First-principles data

crystal & symmetry & system & method & adsorption energy ΔE$_{ads}$ of H at the random-phase approximation (RPA) level [eV] \\
\hline
GePt$_2$Sn(0 0 1) surface & Pmmn & sites: 2 & RPA, on RPBE's structures & 0.17 \\